We ran r2SCAN meta-GGA on PtZr23N12 (space group Pmm2) and found that its theoretical density is 7.09 g/cc, its formation energy with respect to competing phases is 136 meV/atom, its atomization energy per atom is 6.69 eV per atom and its total DOS at the Fermi energy is 0.47 per eV per atom.

When Cu8Mg4Ge4SbTe15 (space group Cm) is calculated with HSEsol, the theoretical density is 5.50 g/cc and the formation energy with respect to competing phases is 42 meV/atom.